Co$_2$O$_3$ [Pbcn] by r2SCAN+U => bulk modulus B$_0$ 280 GPa
AuCsSn$_{14}$Te$_{14}$ [I4/m] by r2SCAN+rVV10 => bulk modulus B$_0$ 39 GPa